Simulation summary

ordered WTe1.5S0.5, two-dimensional (2D) nanosheet
functional: PBEsol
energy of mixing from WTe2 and WS2 as such sheets: 11.90 meV/atom